Within DFT (r2SCAN), P diffusion along the coincidence interface of Rh(111) with O-terminated α-quartz SiO₂(0001) (matched at 13:4 surface cells, rotated by 13.9°, SiO2 strained by -1.5% and -1.5%) (remark: this method missed its lab check; an idealized interface) is found to have an energy of the substitutional P above the most stable state of P there of 0.32 eV and an energy of the pair of substitutional P and a vacancy on Rh sites above the most stable state of P there of 0.50 eV.

intergranular phosphorus diffusion along the Σ3(111)[11̄0] symmetrical tilt boundary in fcc iridium was studied in DFT (PBEsol) (remark: the same calculation in r2SCAN missed its lab check), where its energy of the substitutional P above the most stable state of P there equals 0.00 eV and its energy of the pair of substitutional P and a vacancy on Ir sites above the most stable state of P there equals 0.67 eV.

Within DFT (r2SCAN), P diffusion in the Rh bulk (remark: this method missed its lab check) is found to have an energy of the substitutional P above the most stable state of P there of 0.00 eV, an energy of the pair of substitutional P and a vacancy on Rh sites above the most stable state of P there of 1.33 eV and an energy of the P interstitial or interstitialcy above the most stable state of P there of 1.03 eV.